First-principles data

When HfB$_2$ (P6/mmm) (AlB2-type structure, in shear on (0001) along [1-100], other stresses relaxed) is calculated with r²SCAN, the shear force per unit deformed area at 21% shear strain is 41.7 GPa.

We ran RPBE on HfO2 (Pca21) (polar orthorhombic structure, axes b < c < a, in shear on (001) along [010], other stresses relaxed) and found that its shear force per unit deformed area at 1.4% shear strain is 1.17 GPa, its shear force per unit deformed area at 3.5% shear strain is 2.90 GPa, its shear force per unit deformed area at 7% shear strain is 5.62 GPa, its shear force per unit deformed area at 8.8% shear strain is 6.78 GPa, its shear force per unit deformed area at 9.6% shear strain is 7.25 GPa and its shear force per unit deformed area at 10.1% shear strain is 7.41 GPa.

When ZnTe (F-43m) (in shear on (111) along [-1-12], other stresses relaxed) is calculated with PBEsol, the shear force per unit deformed area at 38.5% shear strain is 6.04 GPa.

When NiGe (Pnma) (MnP-type structure, axes b < a < c, in shear on (010) along [001], other stresses relaxed) is calculated with RPBE, the shear force per unit deformed area at 1.4% shear strain is 0.96 GPa, the shear force per unit deformed area at 3.5% shear strain is 2.30 GPa, the shear force per unit deformed area at 7% shear strain is 3.98 GPa, the shear force per unit deformed area at 8.8% shear strain is 4.39 GPa, the shear force per unit deformed area at 10.5% shear strain is 4.57 GPa and the shear force per unit deformed area at 11% shear strain is 4.55 GPa.

We ran PBEsol on CdSe (P6$_3$mc) (wurtzite structure, in shear on (0001) along [1-100], other stresses relaxed) and found that its shear force per unit deformed area at 1.4% shear strain is 0.18 GPa, its shear force per unit deformed area at 3.5% shear strain is 0.45 GPa, its shear force per unit deformed area at 7% shear strain is 0.88 GPa, its shear force per unit deformed area at 10.5% shear strain is 1.28 GPa, its shear force per unit deformed area at 14% shear strain is 1.62 GPa and its shear force per unit deformed area at 17.5% shear strain is 1.89 GPa.

We ran r²SCAN on PdSi (Pnma) (MnP-type structure, axes b < a < c, in shear on (001) along [010], other stresses relaxed) and found that its shear force per unit deformed area at 1.4% shear strain is 1.20 GPa, its shear force per unit deformed area at 3.5% shear strain is 2.98 GPa, its shear force per unit deformed area at 7% shear strain is 5.62 GPa and its shear force per unit deformed area at 10.5% shear strain is 7.16 GPa.

When an ordered substitutional alloy with In occupying 1/16 of the Ge sites in Ge (Fd$\bar{3}$m) (neutral Ge15In cell of symmetry F-43m, in shear on (111) along [11-2], other stresses relaxed) is calculated with RPBE, the shear force per unit deformed area at 21% shear strain is 4.14 GPa, the shear force per unit deformed area at 24.5% shear strain is 4.31 GPa, the shear force per unit deformed area at 28% shear strain is 4.23 GPa and the shear force per unit deformed area at 31.5% shear strain is 4.13 GPa.

We ran RPBE on Mo$_5$Si$_3$ (I4/mcm) (W5Si3-type structure, in shear on (110) along [1-11], other stresses relaxed) and found that its shear force per unit deformed area at 1.4% shear strain is 1.73 GPa, its shear force per unit deformed area at 3.5% shear strain is 4.26 GPa, its shear force per unit deformed area at 7% shear strain is 8.22 GPa, its shear force per unit deformed area at 10.5% shear strain is 11.6 GPa, its shear force per unit deformed area at 14% shear strain is 14.1 GPa and its shear force per unit deformed area at 17.5% shear strain is 15.8 GPa.